First-principles data

Crystal	Case	Functional	Remark	Result
a-InGaZnO (In:Ga:Zn = 2:1:1)	O atom (bonded to 3 In and 1 Zn; 3.47 Å from the defect) at interstitial H (charge +1; as a hydroxyl; nearest metals In at 2.6 Å, In at 2.8 Å, Ga at 2.8 Å, In at 2.9 Å and Ga at 3.1 Å)	HSE06 on r2SCAN geometries	such values missed their lab check; a learned potential made the glass	quadrupole coupling C_Q of ¹⁷O 3.55 MHz
amorphous InGaZnO4 of low density (5.24 g/cm³)	O atom (bonded to 2 In and 2 Zn; to 2 In and 1 Zn without the defect; 3.40 Å from the defect) at an O vacancy (charge +2; the missing O was bonded to 1 In, 1 Ga and 1 Zn; nearest metals Zn at 2.2 Å, Ga at 3.0 Å, Zn at 3.4 Å, In at 3.4 Å and Zn at 3.4 Å)	r2SCAN	such values missed their lab check; a learned potential made the glass; the structure isn't a minimum in HSE06; includes a lasting rearrangement of the glass	quadrupole coupling C_Q of ¹⁷O 2.98 MHz; field-gradient asymmetry η 0.60
a-InGaZnO (In:Ga:Zn = 5:1:3)	O atom (bonded to 1 In, 2 Ga and 1 Zn; 2.89 Å from the defect) at an O vacancy (charge 0; the missing O was bonded to 1 Ga and 2 Zn; nearest metals Ga at 1.6 Å, Zn at 1.7 Å, Zn at 1.8 Å, In at 3.0 Å and Ga at 3.4 Å)	HSE06 on r2SCAN geometries	such values missed their lab check; a learned potential made the glass	quadrupole coupling C_Q of ¹⁷O 3.33 MHz
amorphous oxide of Ga and Zn in the atomic ratio 2:1	O atom (bonded to 1 Ga and 2 Zn at 1.90 to 1.95 Å), defect-free, quenched sample 2	r2SCAN with semicore states	such values missed their lab check; a learned potential made the glass	quadrupole coupling C_Q of ¹⁷O 4.08 MHz
amorphous oxide of Ga and Zn in the atomic ratio 1:1	O atom (bonded to 2 Ga and 1 Zn; 3.09 Å from the defect) at an O vacancy (charge 0; the missing O was bonded to 2 Ga and 1 Zn; nearest metals Zn at 1.6 Å, Ga at 1.6 Å, Ga at 2.7 Å, Zn at 3.7 Å and Ga at 3.7 Å)	HSE06 on r2SCAN geometries	such values missed their lab check; a learned potential made the glass	quadrupole coupling C_Q of ¹⁷O 4.28 MHz
amorphous In-Ga-Zn oxide (In:Ga:Zn = 10:1:1)	O atom (bonded to 4 In at 2.10 to 2.27 Å), defect-free, quenched sample 2	r2SCAN with semicore states	such values missed their lab check; a learned potential made the glass	quadrupole coupling C_Q of ¹⁷O -2.38 MHz
amorphous oxide of In and Ga in the atomic ratio 2:1	O atom (bonded to 3 In and 1 Ga; to 2 In and 1 Ga without the defect; 2.74 Å from the defect) at an O vacancy holding one H (charge -1; as H on metal; the missing O was bonded to 2 In and 1 Ga; nearest metals In at 1.4 Å, In at 1.9 Å, Ga at 2.2 Å, In at 3.4 Å and In at 3.4 Å)	r2SCAN	such values missed their lab check; a learned potential made the glass; metals trap two of the electrons, and in HSE06 such forms are almost never as stable as charge +1; the sign means little, as η is near 1	quadrupole coupling C_Q of ¹⁷O 2.67 MHz; field-gradient asymmetry η 0.95
a-InGaZnO (In:Ga:Zn = 1:2:1)	O atom (bonded to 3 Ga and 1 Zn at 1.84 to 2.31 Å), defect-free, quenched sample 1	HSE06 on r2SCAN geometries	such values missed their lab check; a learned potential made the glass	quadrupole coupling C_Q of ¹⁷O -3.47 MHz
a-InGaZnO (In:Ga:Zn = 2:1:2)	O atom (bonded to 1 In and 2 Zn; 2.69 Å from the defect) at interstitial H (charge -1; as a hydroxyl; nearest metals Zn at 2.6 Å, In at 2.7 Å, In at 2.7 Å, Zn at 2.9 Å and In at 2.9 Å)	HSE06 on r2SCAN geometries	such values missed their lab check; a learned potential made the glass; it may ionize in a larger cell; metals trap two of the electrons, and in HSE06 such forms are almost never as stable as charge +1	quadrupole coupling C_Q of ¹⁷O 3.75 MHz
amorphous In-Ga-Zn oxide (In:Ga:Zn = 2:1:3)	O atom (bonded to 3 In and 1 Zn; 2.76 Å from the defect) at an O vacancy holding one H (charge +1; as H on metal; the missing O was bonded to 2 In and 1 Zn; nearest metals Zn at 1.8 Å, In at 2.0 Å, In at 2.3 Å, In at 3.3 Å and Zn at 3.5 Å)	r2SCAN	such values missed their lab check; a learned potential made the glass; the sign means little, as η is near 1	quadrupole coupling C_Q of ¹⁷O -0.82 MHz; field-gradient asymmetry η 0.92
a-InGaZnO (In:Ga:Zn = 1:3:2)	O atom (neighbours Ga at 1.90 Å (which has 4 O), Ga at 2.04 Å (5 O), Zn at 2.05 Å (4 O); 2.38 Å from the defect) at an O vacancy (charge +2; the missing O was bonded to 2 In, 1 Ga and 1 Zn; nearest metals In at 2.1 Å, Ga at 2.2 Å, Zn at 2.5 Å, Zn at 3.6 Å and In at 3.6 Å)	LAK on r2SCAN geometries	such values missed their lab check; a learned potential made the glass	quadrupole coupling C_Q of ¹⁷O -3.70 MHz; field-gradient asymmetry η 0.57
amorphous oxide of In and Ga in the atomic ratio 1:1	O atom (bonded to 2 In and 2 Ga; 2.73 Å from the defect) at an O vacancy holding one H (charge -1; as H on metal; the missing O was bonded to 3 In and 1 Ga; nearest metals In at 2.0 Å, Ga at 2.1 Å, In at 2.2 Å, In at 2.4 Å and Ga at 3.2 Å)	LAK on r2SCAN geometries	such values missed their lab check; a learned potential made the glass; it may ionize in a larger cell; metals trap two of the electrons, and in HSE06 such forms are almost never as stable as charge +1	quadrupole coupling C_Q of ¹⁷O -1.85 MHz
amorphous In-Ga-Zn oxide (In:Ga:Zn = 1:1:4)	O atom (bonded to 3 In and 1 Zn; 3.19 Å from the defect) at an O vacancy holding one H (charge +1; as H on metal; the missing O was bonded to 1 In and 2 Zn; nearest metals Zn at 1.8 Å, In at 2.0 Å, Zn at 3.0 Å, Zn at 3.1 Å and Ga at 3.1 Å)	LAK on r2SCAN geometries	such values missed their lab check; a learned potential made the glass	quadrupole coupling C_Q of ¹⁷O 1.40 MHz
amorphous oxide of Ga and Zn in the atomic ratio 1:2	O atom (bonded to 1 Ga and 3 Zn; 3.80 Å from the defect) (the lower in coupling of 2 such) at interstitial H (charge +1; as a hydroxyl; nearest metals Ga at 2.4 Å, Zn at 2.5 Å, Zn at 2.5 Å, Zn at 2.6 Å and Zn at 2.8 Å)	LAK on r2SCAN geometries	such values missed their lab check; a learned potential made the glass; includes a lasting rearrangement of the glass	quadrupole coupling C_Q of ¹⁷O -2.22 MHz
a-InGaZnO (In:Ga:Zn = 4:2:3)	O atom (bonded to 1 In and 2 Ga; 2.86 Å from the defect) at an O vacancy holding one H (charge +1; as H on metal; the missing O was bonded to 1 In, 1 Ga and 2 Zn; nearest metals Zn at 1.9 Å, Zn at 2.0 Å, Ga at 2.9 Å, Ga at 3.0 Å and In at 3.7 Å)	LAK on r2SCAN geometries	such values missed their lab check; a learned potential made the glass; includes a lasting rearrangement of the glass	quadrupole coupling C_Q of ¹⁷O 4.47 MHz
a-InGaZnO (In:Ga:Zn = 1:3:6)	O atom (bonded to 1 In, 1 Ga and 1 Zn; to 1 In, 1 Ga and 2 Zn without the defect; 3.04 Å from the defect) at an O vacancy holding two H (charge +2; as one H on metal and a hydroxyl; the missing O was bonded to 1 In, 1 Ga and 1 Zn; nearest metals Ga at 2.1 Å, Zn at 2.5 Å, In at 2.7 Å, Zn at 3.3 Å and Ga at 3.5 Å)	LAK on r2SCAN geometries	such values missed their lab check; a learned potential made the glass	quadrupole coupling C_Q of ¹⁷O 4.12 MHz
amorphous oxide of In and Ga in the atomic ratio 1:2	O atom (bonded to 1 In and 2 Ga at 1.80 to 2.14 Å), defect-free, quenched sample 2	r2SCAN with semicore states	such values missed their lab check; a learned potential made the glass	quadrupole coupling C_Q of ¹⁷O 5.11 MHz
amorphous oxide of In and Zn in the atomic ratio 1:5	O atom (bonded to 1 In and 3 Zn at 1.93 to 2.12 Å), defect-free, quenched sample 2	LAK on r2SCAN geometries	such values missed their lab check; a learned potential made the glass	quadrupole coupling C_Q of ¹⁷O -1.11 MHz
a-InGaZnO (In:Ga:Zn = 2:2:1)	O atom (bonded to 2 In and 2 Zn; 3.75 Å from the defect) at interstitial H (charge +1; as a hydroxyl; nearest metals Ga at 2.3 Å, Ga at 2.3 Å, Zn at 2.4 Å, Zn at 2.5 Å and In at 2.6 Å)	LAK on r2SCAN geometries	such values missed their lab check; a learned potential made the glass; includes a lasting rearrangement of the glass	quadrupole coupling C_Q of ¹⁷O 3.54 MHz
a-InGaZnO (In:Ga:Zn = 1:1:2)	O atom (bonded to 1 In and 2 Zn at 1.92 to 2.11 Å), defect-free, quenched sample 4	r2SCAN with semicore states	such values missed their lab check; a learned potential made the glass	quadrupole coupling C_Q of ¹⁷O -1.51 MHz
amorphous oxide of In and Zn in the atomic ratio 1:2	O atom (bonded to 3 In and 1 Zn at 2.04 to 2.21 Å), defect-free, quenched sample 1	HSE06 on r2SCAN geometries	such values missed their lab check; a learned potential made the glass	quadrupole coupling C_Q of ¹⁷O 2.41 MHz